Calculated properties

- amorphous InGaZnO4 (cooled at 3 K/ps), O atom (bonded to 3 Ga; 2.54 Å from the defect) at an O vacancy holding two H (charge +2; as one H on metal and a hydroxyl; the missing O was bonded to 3 Ga; nearest metals Ga at 1.6 Å, Ga at 2.1 Å, Ga at 2.7 Å, Ga at 2.9 Å and In at 3.4 Å): LAK on r²SCAN geometries (remark: such values missed their lab check; a learned potential made the glass; includes a lasting rearrangement of the glass) quadrupole coupling C_Q of ¹⁷O 4.87 MHz